Computed values

According to PBEsol + defect scattering theory, cobalt incorporated on the titanium sublattice (CoTi) in titanium monosilicide in Pnma, No. 62 (remark: not checked against measurements; only the initial slope, as a whole at.% may add far less; it's magnetic in only some functionals) has a residual resistivity in the dilute limit (averaged over directions) of 188 μΩ cm per at.%. At the LAK + defect scattering theory level, an oxygen interstitial (O_i) in Al2Lu in Fd-3m, No. 227 (remark: not checked against measurements) shows a residual resistivity in the dilute limit of 24.1 μΩ cm per at.%.